{"formula": "alpha-GaAsO4", "case": "As self-interstitial", "xc": "r²SCAN with HSE06 band edges", "remark": "further charges may be stable", "number of unpaired spins in charge state +3": 0.00, "number of unpaired spins in charge state +2": 1, "number of unpaired spins in charge state +1": 0.00}
{"formula": "sinoite (Si2ON2)", "case": "Sn replacing Si", "xc": "r²SCAN with HSE06 band edges", "number of unpaired spins in charge state +1": 1, "number of unpaired spins in charge state 0": 0.00, "number of unpaired spins in charge state -2": 0.00}
{"formula": "2H-MoTe2", "case": "F replacing Te", "xc": "r²SCAN+rVV10 with HSE06 band edges", "number of unpaired spins in charge state +1": 0.00, "number of unpaired spins in charge state 0": 1}
{"formula": "SiO2", "sg": "I-42d", "case": "B replacing Si", "xc": "r²SCAN with HSE06 band edges", "remark": "further charges may be stable", "number of unpaired spins in charge state 0": 1, "number of unpaired spins in charge state -1": 0.00}